Calculated properties

* BeAg₂SnTeSe₃ (#1): optB86b-vdW (remark: doubtful: it includes the strain energy of another functional's geometry) E_f -0.28 eV atom⁻¹
* Fe3PtN (Pm-3m): MACE-MPA-0 (machine-learned potential) E_f -0.23 eV atom⁻¹
* ordered TiAuIn₁.₅Ga₀.₅ (#69): r2SCAN E_f -0.29 eV atom⁻¹
* GaAl₆Sb₇ (#160): PET-OMat-S (machine-learned potential) E_f -0.15 eV atom⁻¹
* La₂LuY₃Bi₆ (#12): HSE06 E_f -1.16 eV atom⁻¹
* RbKAgAs (#11): optB86b-vdW E_f -0.41 eV atom⁻¹
* ordered WSe₀.₇₅S₀.₂₅Te (#6): optB88-vdW E_f -0.26 eV atom⁻¹
* GeSi8C (R3m): BEEF-vdW E_f 0.20 eV atom⁻¹